- AgCdGaTe3 (space group Cm): QSGW E_g^dir (QSGW) 1.19 eV
- Zn2Al2S5 (space group P21): QSGW E_g^dir (QSGW) 5.44 eV
- 1T-PtS2 (space group P-3m1): QSGW E_g^dir (QSGW) 1.58 eV
- Tl2TiO3 (space group Pnma): QSGW E_g^dir (QSGW) 4.28 eV
- BaCa2(AsO4)2 (space group R-3): QSGW E_g^dir (QSGW) 8.62 eV
- orthorhombic InVO4: QSGW E_g^dir (QSGW) 6.39 eV